First-principles data

compound, space group, system, method, remark, ΔE_sub [eV]
SrLaAg10, Pmmm, "Au substituting for Ag (site 2 of 5), 1 in 20", WC, doubtful: it includes the strain energy of another functional's geometry, -0.41